DFT results

HSE06 hybrid DFT run on InAl4N2P3 (I-4m2) (remark: doubtful) finished: calculated band gap = 0.28 eV
r2SCAN meta-GGA run on Pu4As3P (Pm-3m), biaxial ε_∥ = +1%, (001) plane (remark: doubtful: the cells may be in different spin or electronic states, so their differences needn't come from the stated change) finished: average DOS within approximately ±0.2 eV of the Fermi level = 0.860 states/eV per atom, spin polarisation of the electronic states near the Fermi level = 99.06 %, largest atomic spin magnetic moment = 4.762 μ_B, energy difference ΔE with respect to the unstrained lattice = -4.133 meV per atom
rev-vdW-DF2 run on Zr3SSe3Te2 (P3m1) finished: volume per atom = 26.5 Å³ per atom
rVV10 run on C18H12F4 (P-1), -1% axial strain in the [010] direction finished: energy difference ΔE with respect to the unstrained lattice = -0.095 meV per atom, uniaxial tensile stress (negative in compression) = -0.070 GPa
r2SCAN meta-GGA run on hafnium zirconium sulfide (Hf3ZrS8) (Pmmm) finished: formation energy from the elements = -1.46 eV per atom
HSE06 hybrid DFT run on scheelite-type CaMoO4 (I41/a), at a pressure of 8 GPa finished: volumetric strain = -8.048 %
MACE-MPA-0 (machine-learned potential) run on sodium calcium tantalum oxide (NaCa4Ta3O12) (Im-3m) finished: formation energy from the elements = -2.90 eV per atom
r²SCAN+rVV10 run on strontium copper antimonide (SrCuSb) (P63/mmc), in the CaCuSb lattice finished: average DOS within approximately ±0.2 eV of the Fermi level = 0.054 states/eV per atom